Computed values

Crystal; System; Method; Remark; std dev of initial-state ΔBE(O 1s) over atomic sites [eV]; min. O 1s ΔEB (initial state, vs. mean) [eV]; Largest upward shift of the O 1s core-level binding energy from its site-averaged value (initial-state model) [eV]
amorphous In-Ga-O with In:Ga = 1:2; 108 O atoms, non-defective cell, melt-quench realization 8; r2SCAN meta-GGA; "not checked against measurements; a learned potential made the glass"; 0.41; -1.18; 0.97